First-principles data

Q: What does r²SCAN+rVV10 give for triclinic Na2ZrSn2O7 (space group P-1)?
A: The formation energy from the elements is -2.3 eV/atom.

Q: What does r²SCAN give for orthorhombic TaMnB (space group Pnma)?
A: The formation energy from the elements is -0.5 eV/atom.

Q: What does MS2 give for rhombohedral Ca4TiSn3O12 (space group R-3)?
A: The formation energy from the elements is -2.5 eV/atom.

Task: estimate the r²SCAN+U result for perovskite Mn2CrSbO6.
Answer: formation energy from the elements -2.0 eV/atom

Q: What does r²SCAN give for Hf9V11Si10 (space group Pmm2)?
A: The formation energy from the elements is -0.7 eV/atom.

Task: estimate the r²SCANh result for In12Ga11Ge2P23 (space group Pm).
Answer: formation energy from the elements -0.4 eV/atom

Task: estimate the r²SCAN result for tetragonal Pt3Cd8 (space group I4/mmm) (no spin).
Answer: formation energy from the elements -0.3 eV/atom

Task: estimate the r²SCAN result for monoclinic Li2Ni2InO5 (space group C2/m).
Answer: formation energy from the elements -1.6 eV/atom